Calculated properties

Q: What does PET-OMat-S (machine-learned potential) give for Cu2Ag2In3Sn (Pmm2)?
A: The energy of formation is 0.0 eV/atom.

Q: What does SevenNet-0+D3(BJ) (machine-learned potential) give for MgZn4O5 (R3m)?
A: The bulk modulus is 133 GPa.

Q: What does GLLB-SC give for Ga3ScAl2N6 (P31m)?
A: The calculated widest gap near the Fermi level is 4.175 eV and the calculated gap between filled and empty levels is 4.175 eV.

Task: estimate the DFT (PBE) result for a substitutional Ni impurity at the Mn site in Mn2AlB2 MAB phase (Cmmm) (1 out of 10).
Answer: substitution energy 0.7 eV